Ge2InTe3 in Immm, +3% isotropic strain within the (001) plane by PBEsol (remark: doubtful) => strain energy per atom 13.45 meV/atom
Sn4Ge5Si5 in R3m, +2% biaxial strain in the (0001) plane, other dimensions held by r²SCAN => strain energy per atom 9.550 meV/atom, ⟨σ∥⟩ (tension positive) 3.046 GPa
CrB-type VB in Cmcm, -1.5% uniaxial strain along [100] by SevenNet-0 (machine-learned potential) => strain energy per atom 1.372 meV/atom, uniaxial stress (+ tensile, − compressive) -3.146 GPa
cubic tungsten trioxide, [110]–[001] shear strain: +4.5% by PET-OMat-S (machine-learned potential) => strain energy per atom 6.567 meV/atom, tangential stress 3.054 GPa
Mg2N4SiTi in Pmn2_1, +1.5% isotropic strain within the (001) plane by PBEsol => strain energy per atom 4.059 meV/atom, ⟨σ∥⟩ (tension positive) 3.756 GPa
Cd2SSe in P3m1, [11-20]–[1-100] shear strain: +1.12% by PET-OMAD-S (machine-learned potential) => strain energy per atom 0.156 meV/atom, tangential stress 0.166 GPa
Ge12SiSn3 in R3m, +1.6% isotropic strain within the (0001) plane by PBEsol (remark: doubtful) => strain energy per atom 5.360 meV/atom
MnPt3Ni4 intermetallic in P4/mmm, +1% (001) biaxial strain, out-of-plane dimension fixed by PBEsol (remark: not the ground state) => strain energy per atom 3.556 meV/atom, ⟨σ∥⟩ (tension positive) 4.769 GPa
zirconium triselenide (ZrSe3) in P2_1/m, ε_[001] = +1.6%, uniaxial by GFN1-xTB (tight binding) (remark: doubtful: it relaxed to a cell whose proportions differ from the given one's by over 8%) => strain energy per atom 0.723 meV/atom, uniaxial stress (+ tensile, − compressive) 0.620 GPa
hexagonal yttrium disilicide, ε_[0001] = +2%, uniaxial by SevenNet-l3i5 (machine-learned potential) => strain energy per atom 2.628 meV/atom, uniaxial stress (+ tensile, − compressive) 2.174 GPa
S6SeSn7 in R-3, +2.25% isotropic strain within the (11-20) plane by PET-MAD-S 1.6 (machine-learned potential) => strain energy per atom 3.880 meV/atom, ⟨σ∥⟩ (tension positive) 0.972 GPa
Ge7Si in Cm, +2.25% axial strain along [100] at fixed cross-section by rSCAN => strain energy per atom 5.539 meV/atom, uniaxial stress (+ tensile, − compressive) 3.486 GPa
mercury zinc telluride Hg2Zn3Te5 in I-4m2, -3% isotropic strain within the (001) plane by rev-vdW-DF2 => strain energy per atom 8.984 meV/atom, ⟨σ∥⟩ (tension positive) -1.565 GPa
Co8P8Se3Te5 in P1, -3% isotropic strain within the (001) plane by PET-OMAD-S (machine-learned potential) => strain energy per atom 30.97 meV/atom, ⟨σ∥⟩ (tension positive) -11.12 GPa
gold indium antimonide Au4InSb3 in Cmmm, +1.5% isotropic strain within the (010) plane by MACE-MPA-0 (machine-learned potential) => strain energy per atom 4.222 meV/atom, ⟨σ∥⟩ (tension positive) 1.801 GPa
CSi6Sn3 in Imm2, +0.5% isotropic strain within the (001) plane by PBEsol => strain energy per atom 0.424 meV/atom, ⟨σ∥⟩ (tension positive) 0.662 GPa